First-principles data

r2SCAN run on LiMnAs [No. 129] finished: Néel point = 323 K, maximum spin-wave velocity = 31 km/s; vs experimental value: Néel temperature = 374 K
r2SCAN run on SrFe₂Ga₉ [No. 191] finished: Néel point = 154 K, MFA critical temperature Tc = 289 K, Weiss temperature = -46 K, energy width of the spin-wave spectrum = 265 meV, maximum spin-wave velocity = 100 km/s
r2SCAN run on CoAgZn₂ [No. 123] (remark: With all its spins parallel, the crystal lies 89 meV per spin above this order in r2SCAN, which is far less than in the model. So its spins don't follow the model, and none of these values can be relied on) finished: Néel point = 350 K, slowest magnon speed = 35 km/s
r2SCAN run on Ni2P2Se3S3 [P1] finished: Néel point = 120 K, MFA critical temperature Tc = 225 K, energy width of the spin-wave spectrum = 72 meV, maximum spin-wave velocity = 43 km/s, slowest magnon speed = 5.3 km/s